Computed values

Compound & Symmetry & System & Functional & Remark & Result \\
\hline
a-SiC:H (42 at.% H, Si₄₀C₄₄H₆₀) & - & reaction Si-C + H2S → Si-SH + H-C of one molecule with one Si-C bond, at one 1.86 Å bond picked as typical, with the attacked Si bonded to 1 H and 3 C, and the leaving C to 4 Si at angles of 95°, 104° and 109° to the bond, at the transition state & r²SCAN+rVV10 & the glass is a bond-switching model & magnitude of the imaginary frequency with all other glass atoms fixed 1026 cm⁻¹; distance between the attacked Si and the leaving C 2.28 Å; interatomic distance from the attacked Si center to the S of the reacting molecule 2.36 Å; distance between the S of the molecule and the transferred H 1.56 Å; r(leaving C···transferred H) 1.62 Å \\
magnesium aluminum oxide spinel & Fd-3m & interstitial lithium atom (Liᵢ), with the pure elements as reservoirs & rev-vdW-DF2 with HSE06 band edges & a lower state may be missing; not checked against measurements & defect formation enthalpy with the Fermi energy at midgap 0.38 eV; energetically most favorable charge state, Fermi level halfway between VBM and CBM 1 e \\
thermal ALD TiSi₂ from Ti(CH₃)Cl₃ + Si₂Cl₆ + H₂ (in that order) on Si/Ti-terminated C54-TiSi₂(131), a < b < c convention & - & doses: 10 Pa for 2 s then 100 Pa for 10 s then 100 Pa for 10 s, with 5 s purges & a mean-field microkinetic model on RPBE//rev-vdW-DF2 (worse than guessing on published processes) & this model missed its lab check; depends on steps whose barriers are unknown; growth from the precursor alone may be false; the model has no sink for the precursor's carbon, so any that stays limits growth; saturation is unsure, as dense layers rebuild the surface; no growth of TiSi2, with solid TiC favoured; that may be false, as this functional puts deposition too far uphill & net Si growth per cycle at 200 °C 0.00 atoms/nm²; net Ti growth per cycle at 200 °C 0.00 atoms/nm² \\
AlN:Ge (P6_3mc, N_Ge = 6.7×10²⁰ cm⁻³, substitutional on 1.39% of the Al sublattice) & - & periodic array of neutral dopants, at the undoped r2SCAN lattice, no spin-orbit coupling & LAK on r²SCAN geometries & not checked against measurements & mean energy of the majority-spin Ge p level in the conduction band (above the valence band edge) 6.03 eV; bottom of the majority-spin Ge p level in the conduction band (above the valence band edge) 5.89 eV; top of the majority-spin Ge p level in the conduction band (above the valence band edge) 6.09 eV; filling of the majority-spin Ge p level in the conduction band 0.0 %; share on Ge of the majority-spin Ge p level in the conduction band 31 % \\
β-Si₃N₄(0001) with 6.0 surface NH₂ and 6.0 surface NH species per square nanometre & - & reaction N-H* + HfBr4 → N-HfBr3* + HBr (first ligand exchange), 1.50 nm² cell & HSE06-D3(BJ)//r²SCAN+rVV10 & r2SCAN+rVV10 missed its lab check on barriers; a lower path may exist & energy barrier measured from the adsorbed state 0.65 eV \\
amorphous In-Zn-O with In:Zn = 1:2 & - & H atom (neighbours Zn at 1.68 Å (which has 3 O), In at 1.86 Å (4 O), Zn at 1.99 Å (4 O); nearest O at 2.46 and 2.50 Å) at an O vacancy holding two H (charge +2; as one H on metal and a hydroxyl; the missing O was bonded to 1 In and 3 Zn; nearest metals Zn at 1.7 Å, In at 1.9 Å, Zn at 2.2 Å, Zn at 2.7 Å and In at 3.3 Å) & LAK on r²SCAN geometries & such values missed their lab check, which had only other elements; a learned potential made the glass; the sign means little, as η is near 1 & C_Q(²H) 0.051 MHz; quadrupolar asymmetry parameter ηQ 0.98 \\
gaseous ZrCp(NMe2)2 & - & name: (cyclopentadienyl)bis(dimethylamido)zirconium & G0W0@ωB97X-D3(BJ)//ωB97X-D3(BJ) & not checked against measurements & binding energy of occupied level 1 counted down from the HOMO, degenerate levels counted once 5.4 eV; binding energy of occupied level 2 counted down from the HOMO, degenerate levels counted once 7.8 eV; binding energy of occupied level 3 counted down from the HOMO, degenerate levels counted once 8.2 eV; binding energy of occupied level 4 counted down from the HOMO, degenerate levels counted once 8.8 eV; binding energy of occupied level 5 counted down from the HOMO, degenerate levels counted once 9.0 eV; binding energy of occupied level 6 counted down from the HOMO, degenerate levels counted once 10.7 eV \\
ScAl7N8 & Cm & interstitial Ag, an ordered alloy & r²SCAN with HSE06 band edges & a lower state may be missing; not converged with the cell's size; such peaks were too low in GaN & luminescence band maximum for radiative capture of a hole by the defect with charge -1 3.68 eV \\
amorphous In-Ga-Zn-O (In:Ga:Zn = 5:1:6) & - & In atom (bonded to 6 O; to 5 O without the defect; 3.57 Å from the defect) at an O vacancy with one H 2.7 Å away (charge -1; as H on metal; the missing O was bonded to 1 In, 1 Ga and 1 Zn; the metals nearest to the vacant site are Ga at 1.6 Å, Zn at 1.7 Å, In at 2.3 Å, Zn at 3.2 Å and Zn at 3.7 Å) & r2SCAN & not checked against measurements; a learned potential made the glass; it may ionize in a larger cell; metals trap two of the electrons, and in HSE06 such forms are almost never as stable as charge +1; without the cell's charged background, about 0.2 eV higher per unit of positive charge; with the core hole its sign may differ & initial-state ΔBE(In 1s) vs. the In mean in the defect-free film 0.18 eV; initial-state In 1s core-level shift (CLS) from the same atom's binding energy in the pristine structure -0.08 eV \\
oxidative addition Pt(CH₃)₂(CO)(g) + N₂H₄(g) → Pt(CH₃)₂(NH₂)₂(CO)(g) & - & - & transition-state theory with Eckart tunneling on ωB97M-V//ωB97X-D3(BJ) & this method missed its lab check on rates; spin-contaminated; may be far slower at low pressure & common logarithm of the high-pressure limiting rate coefficient in cm³ molecule⁻¹ s⁻¹ at 100 °C -35.0; common logarithm of the high-pressure limiting rate coefficient in cm³ molecule⁻¹ s⁻¹ at 200 °C -30.7; common logarithm of the high-pressure limiting rate coefficient in cm³ molecule⁻¹ s⁻¹ at 300 °C -27.8; common logarithm of the high-pressure limiting rate coefficient in cm³ molecule⁻¹ s⁻¹ at 400 °C -25.8 \\
oxygen interstitial (O_i) in amorphous Ga-Zn oxide with Ga:Zn = 1:1 & - & at a site where it rests at charge 0 as a peroxide ion, with O bonded to Zn at 1.96 Å, Zn at 2.07 Å, and O bonded to Zn at 2.03 Å, Zn at 2.16 Å, Zn at 2.19 Å, Zn at 2.42 Å, Fermi level at the conduction band minimum, against ½O2 & HISS & a learned potential made the glass; not checked against measurements, and a related check on crystals missed; a single hole may be bound too weakly; one site in one model; may include the glass's own relaxation; a lower form of another sort isn't counted & defect formation energy, q = -1 -0.59 eV \\
substitutional Mn (Si site) at the (011) twin boundary of NiSi in the MnP structure & - & 1.51 solute atoms per nm² & LDA & the solute's site lies off the boundary plane & Mn dopant magnetic moment 3.57 μ_B \\
H in-diffusion at Al/Rh-terminated RhAl(110) & - & the most weakly bound atom of an adsorbed layer of 10.6 H atoms/nm² (8 per cell), with the others left on the surface, from its most stable site up to 2.15 Å deep to that 2.15 to 4.3 Å deep & RPBE on rescaled rev-vdW-DF2 geometries & not checked against measurements; not the effective barrier, as the route passes a lower minimum that would trap the atom & transition-state energy relative to the initial state, excluding zero-point energy 0.46 eV \\
alpha-beryllia & - & boron–boron defect pair (B_{Be}–B_{Be}), charge -2, C1 symmetry, local vibrational mode: the highest of 2, shared by the defect's B and B & r2SCAN & - & proportion of the vibrational mode's kinetic energy carried by the defect B with the smaller separation from its closest O 0.48; E_kin(atom)/E_kin(mode) for the defect B farther from its nearest O 0.40; squared amplitude of the normalised mass-weighted eigenvector on one O atom at a distance of 1.39 Å from the defect B 0.07; squared amplitude of the normalised mass-weighted eigenvector on one O atom at a distance of 1.44 Å from the defect B 0.03; vibration angle from the c-axis for the defect B atom that is closer to its nearest O neighbor 66 ° \\
V_Ga near the interface of SiO₂ on the polar faces of GaN & - & 3.9 Å into the GaN from interface 2, the N face, (000-1), of GaN against SiO2, at a site bonded to 4 N & HISS & one site in one model; a metastable level in HSE06; the defect moves or rebonds away from this site; not converged with the cell's size; the same calculation in HSE06 missed its lab check & ε(+2/+1) − E_VBM, GaN 2.09 eV \\
amorphous InGaZnO4 (cooled at 3 K/ps) & - & O atom (bonded to 1 Ga and 3 Zn; 3.31 Å from the defect) at an O vacancy with one H 2.4 Å away (charge -1; as H on metal; the missing O was bonded to 2 Ga and 1 Zn; the metals nearest to the vacant site are Zn at 1.4 Å, Ga at 1.4 Å, Ga at 2.0 Å, Zn at 3.4 Å and Zn at 3.7 Å) & r2SCAN & such values missed their lab check; a learned potential made the glass; it may ionize in a larger cell; metals trap two of the electrons, and in HSE06 such forms are almost never as stable as charge +1 & C_Q(¹⁷O) -2.78 MHz; quadrupolar asymmetry parameter ηQ 0.52 \\
cuprite copper(I) oxide & - & chlorine–hydrogen defect pair (Cl_{O}–Hᵢ), charge -2, atom: Cl with 5 Cu at 2.24 to 2.67 Å and 1 O at 2.82 Å, part of the defect & HSE06 ΔSCF on r²SCAN geometries & such values missed their lab check, which had only other elements & Cl 2p binding energy minus that of chlorine substituting for oxygen in charge state +1 -4.93 eV \\
the reaction N2H4* → NH2NH* + H* on Ru(0001) precovered with 1.3 cod per nm² & - & 1.59 nm² cell, cod: 1,5-cyclooctadiene & optB88-vdW//rev-vdW-DF2 & not checked against measurements & reaction energy at infinite separation of the adsorbed species -0.84 eV \\
amorphous In-Zn-O with In:Zn = 5:1 & - & O atom (bonded to 3 In and 1 Zn; 3.06 Å from the defect) at interstitial H (charge -1; as H on metal; nearest metals In at 1.8 Å, In at 2.1 Å, In at 2.8 Å, In at 3.1 Å and In at 3.2 Å) & r2SCAN & such values missed their lab check; a learned potential made the glass; usually not the lowest form at this charge & C_Q(¹⁷O) 2.33 MHz; quadrupolar asymmetry parameter ηQ 0.78 \\
dissociation step *Al(CH₃)₂F → *Al(CH₃)F + *CH₃ on the (111) facet of Pt & - & - & rev-vdW-DF2 & this method missed its lab check; a bond is so stretched that an adsorbate may be little more than its pieces; further bonds break past the saddle & barrier height from the adsorbed reactant to the transition state 0.07 eV \\
anatase TiO2 & I41/amd & N on O's site, net spin 1 μB at charge +2 and 0 μB at charge +1, in a metastable form at charge +1 & DD-r²SCAN + one-dimensional multiphonon theory with HSE06 coupling & one charge is never the lowest (negative U); it has rearranged away from the named sites; a lower electronic state was found; one vibration describes it poorly; other routes probably dominate; depends on where the coupling is taken; such values missed their lab check badly, and real capture can be far faster & direct NMP electron capture cross section, 300 K, charge state +2 1.3e-16 cm² \\
*CH₃CH(CH₃)O → *CH₃C(CH₃)O + *H on the Si/Ti-terminated Ti₅Si₃(0001) facet & - & - & harmonic transition-state theory on optB88-vdW//rev-vdW-DF2 & the same calculation in rev-vdW-DF2 missed its lab check on barriers; the program warned about an electronic state; the barrier may be too low, as DFT didn't follow the whole path & log₁₀ of the forward rate constant kf (s⁻¹) at 200 °C 2.1; log₁₀ of the forward rate constant kf (s⁻¹) at 300 °C 3.9; log₁₀ of the forward rate constant kf (s⁻¹) at 400 °C 5.2; log10 of the site-normalized backward rate constant in s⁻¹ at unit coverages, 300 °C -1.0 \\
amorphous In-Ga-Zn-O (In:Ga:Zn = 3:2:1) & - & O atom (bonded to 2 In and 1 Zn; 2.55 Å from the defect) at an O vacancy (charge 0; the missing O was bonded to 1 Ga and 3 Zn; nearest metals Zn at 1.6 Å, Ga at 1.7 Å, Zn at 2.3 Å, Zn at 2.5 Å and In at 3.2 Å) & r2SCAN & not checked against measurements; a learned potential made the glass; with the core hole its sign may differ & initial-state ΔBE(O 1s) vs. the O mean in the defect-free film -0.70 eV; initial-state O 1s core-level shift (CLS) from the same atom's binding energy in the pristine structure 0.11 eV \\
(101)-oriented alpha-cristobalite SiO₂ with 4.9 Q3 Si-OH surface sites per nm² & - & band of the Si-O stretch of O bonded to Hf and Si (mixed with the Hf-O stretch of O bonded to Hf and Si; one mode per cell) at the reacting site before the step O-Hf(C5H5)(NMe2)2* → O-HfH(C5H5)(NMe2)* + MeN=CH2 (earlier: HfCp(NMe2)3 binds at O-H and loses NMe2 as HNMe2), 1.6 nm² cell & rev-vdW-DF2 & such values missed their lab check in r2SCAN+rVV10 & harm. freq. 1022 cm⁻¹ \\
amorphous In-Zn-O with In:Zn = 2:1 & - & O atom (bonded to 3 In; 3.62 Å from the defect) at an O vacancy (charge +2; the missing O was bonded to 2 In and 1 Zn; nearest metals Zn at 1.5 Å, In at 2.1 Å, Zn at 2.7 Å, In at 2.9 Å and Zn at 3.1 Å) & r2SCAN & not checked against measurements; a learned potential made the glass; without the cell's charged background, about 0.2 eV higher per unit of positive charge; with the core hole its sign may differ & initial-state ΔBE(O 1s) vs. the O mean in the defect-free film -0.33 eV; initial-state O 1s core-level shift (CLS) from the same atom's binding energy in the pristine structure -0.06 eV \\
amorphous In-Zn oxide (In:Zn = 1:1) & - & Zn atom (bonded to 4 O; 3.97 Å from the defect) at an O vacancy holding one H (charge -1; as H on metal; the missing O was bonded to 1 In and 2 Zn; nearest metals Zn at 1.8 Å, In at 2.4 Å, Zn at 2.4 Å, In at 3.4 Å and Zn at 3.7 Å) & r2SCAN & such values missed their lab check; a learned potential made the glass; it may ionize in a larger cell; metals trap two of the electrons, and in HSE06 such forms are almost never as stable as charge +1 & ⁶⁷Zn NQCC (C_Q) -24.8 MHz; quadrupolar asymmetry parameter ηQ 0.80 \\
otherwise hydrogen-terminated Si(110) surface & - & band of the Si-H stretch of SiH bonded to three Si (one mode per cell) beside the reacting site before the step Si2H6(g) → SiH3* + SiH3* (at two bonded surface atoms (bare Si and bare Ge)), 1.3 nm² cell & PBEsol & not checked against measurements; rough, from few k-points & infrared band strength per cell, summed over the two in-plane axes 74 km/mol \\
rearranged form of fluorinated monoclinic HfO2(-111), with F, then modified (O replaced by 2 F: 4.6 per nm²) & - & recoil ejection of HfF4 from the surface, kick along the outward normal to the group HfF4 as a whole with ligands that it shared with its neighbours, which has 2 Hf-F and 2 F-Hf bonds to the surface and whose Hf lies 1.26 Å below the highest atom, 1.31 nm² cell at 0 K & r2SCAN & - & mean Bader charge ⟨q_Hf⟩ of its bonding partners before the recoil 2.80 e \\
non-bridging O bonded to one Si near the a-SiO₂/1L MoS₂ interface & - & 2.4 Å into the amorphous SiO2 from interface 2, total charge 0, reaction: O-H → bare O + H on a nearby anion & HISS + transition-state theory with a kT/h prefactor & one path at one site in one model; an end point may not be fully relaxed; not checked against measurements & decadic logarithm of the forward rate constant in 1/s, corrected for zero-point energy, at 125 °C -18.9; decadic logarithm of the forward rate constant in 1/s, corrected for zero-point energy, at 400 °C -5.7 \\
the gas-phase ligand exchange TaH3Cp2 + AlCl3 → TaH3CpCl + AlCpCl2 & - & - & transition-state theory with Eckart tunneling on PBE0-D3(BJ)//ωB97X-D3(BJ) & not checked against measurements; the pair may be trapped as a complex & common logarithm of the high-pressure limiting rate coefficient in cm³ molecule⁻¹ s⁻¹ at 100 °C -25.9; common logarithm of the high-pressure limiting rate coefficient in cm³ molecule⁻¹ s⁻¹ at 200 °C -23.7; common logarithm of the high-pressure limiting rate coefficient in cm³ molecule⁻¹ s⁻¹ at 300 °C -22.2; common logarithm of the high-pressure limiting rate coefficient in cm³ molecule⁻¹ s⁻¹ at 400 °C -21.1 \\
gas-phase dissociation BMe2(CH2SiMe3) → BMe2 + CH2SiMe3 & - & - & B2GP-PLYP-D3(BJ)//ωB97X-D3(BJ) & not checked against measurements & BDE(0 K) 4.43 eV \\
amorphous In-Ga-Zn-O (In:Ga:Zn = 1:3:2) & - & O atom (bonded to 1 In, 1 Ga and 2 Zn; 3.81 Å from the defect) at interstitial H (charge +1; as a hydroxyl; nearest metals Ga at 2.4 Å, Ga at 2.5 Å, Ga at 2.5 Å, Zn at 2.6 Å and In at 3.1 Å) & LAK on r²SCAN geometries & such values missed their lab check; a learned potential made the glass & C_Q(¹⁷O) -2.09 MHz \\